Simulation summary

Crystal, Case, Functional, Remark, "ΔETS relative to a lone neutral dangling bond, H2 gas and a hole at Ev of Si [eV]", "Final-state energy relative to the isolated neutral dangling bond, gas-phase H2 and a hole at the Si VBM [eV]"
trivalent Si center back-bonded to two Si atoms and one O atom near the Si(001)/HfSiO4 interface, "0.6 Å into the Si from interface 2, the lower (001) face of Si against HfSiO4, total charge +1, reaction: Si-H + H on an anion → bare Si + H2", r²SCAN, one path at one site in one model; the same calculation in HSE06 missed its lab check, 0.14, -0.04